DFT results

When SiSe2 (phase not stated) is measured, the formation enthalpy is -177.6 kJ/mol (single crystal, 298.15 K, fluorine combustion calorimetry).
Task: estimate the LDA result for SiSe2 (P63/mmc).
Answer: formation energy 0.01 eV/atom

Task: estimate the MACE-MPA-0 (machine-learned potential) result for MoPd5Te (P4/mmm).
Answer: volume 17.2 Å³/atom

Task: estimate the PET-OMat-S (machine-learned potential) result for Zr3TaSe8 (R-3m) (remark: doubtful: it includes the strain energy of another functional's geometry).
Answer: formation energy -1.19 eV/atom

Q: What does GGA-PBEsol give for Re5Mo3 (#123)?
A: The formation energy is 0.16 eV/atom.

Task: estimate the GGA-PBEsol result for MgRb2GeS4 (#121).
Answer: volume 25.1 Å³/atom

Task: estimate the HSE result for Al2Ba2O5 (#123) (under 20 GPa).
Answer: calculated smallest direct gap 2.618 eV

Q: What does HSE give for Sc4Sb2PTe (P4/mmm)?
A: The bulk modulus is 79 GPa.

Q: What does HSE give for CdRuBa2N (#123)?
A: The elastic constant C33 is 269.1 GPa, the elastic constant C44 is 22.83 GPa, the Poisson's ratio (Hill average) is 0.280, the longitudinal speed of sound in a polycrystal is 3.887 km/s, the transverse speed of sound in a polycrystal is 2.150 km/s and the elastic Debye temperature is 240.7 K.

Task: estimate the G0W0+BSE result for C4H11NO2S (Pmn21).
Answer: binding energy of the lowest direct exciton 1.671 eV, energy of the lowest bright exciton 8.043 eV and refractive index at 589 nm with excitons 1.603

Q: What does r²SCAN give for In2Se (#194) (remark: doubtful: it includes the strain energy of another functional's geometry)?
A: The formation energy is -0.36 eV/atom.

Task: estimate the GGA-PBEsol result for CuNbO3 (P21/c).
Answer: formation energy -2.00 eV/atom

Q: What does HSE give for SnAlAgSe4 (#82)?
A: The volume is 27.7 Å³/atom.

Q: What does GGA-PBEsol give for Eu2H3Cl (P-3m1)?
A: The volume is 14.7 Å³/atom.

Task: estimate the rVV10 result for C2H8FN4O4P (#9) (under 4.5 GPa) (remark: doubtful: the cell isn't fully relaxed).
Answer: lowest optical phonon at the zone centre (negative if imaginary) 37.85 cm⁻¹

Task: estimate the GGA-PBEsol result for Mn4IrPdNi2 (Cmmm) (at 10 GPa).
Answer: lattice constant a 5.067 Å, lattice constant b 9.925 Å, lattice constant c 3.547 Å, density 11.84 g/cm³, mean distance to the nearest neighbour 2.380 Å and mean distance from the Ir site to its 12 nearest neighbours 2.522 Å

Q: What does PBEsol+DMFT give for PdCr2Te6 (#162) (uniaxial strain ∥ [11-20]: -0.5%)?
A: The largest lasting moment of a d shell in the paramagnet is 3.124 μB and the largest instantaneous moment of a d shell is 3.384 μB.

Q: What does GGA-PBEsol give for ordered AlP0.2As0.6Sb0.2 (#44)?
A: The shear modulus (Hill average) is 37.74 GPa, the Young's modulus (Hill average) is 96.04 GPa, the Poisson's ratio (Hill average) is 0.272, the Vickers hardness (empirical estimate) is 5.699 GPa and the longitudinal speed of sound in a polycrystal is 5.771 km/s.

Task: estimate the GGA-PBEsol result for Al13C2 (#166).
Answer: formation energy 0.29 eV/atom

Q: What does SevenNet-l3i5 (machine-learned potential) give for Al5Cu2NiRh2 (#8)?
A: The volume is 14.4 Å³/atom.

Q: What does r²SCAN give for In3LaMg4 (#123)?
A: The formation energy is -0.32 eV/atom.

Q: What does r²SCAN give for CuLaS2 (#194)?
A: The median energy of the optical transitions is 5.859 eV.

Q: What does HSE give for RuTi2 (#164)?
A: The density of states within about 0.2 eV of the Fermi level is 0.409 states/eV per atom, the spin polarisation near the Fermi level is 14.92 % and the largest spin moment on one atom is 1.447 μB.

Task: estimate the rev-vdW-DF2 result for VTiZr2S8 (#164).
Answer: formation energy -1.42 eV/atom

Q: What does GGA-PBEsol give for SnMg2S4 (#121)?
A: The static dielectric constant is 7.4.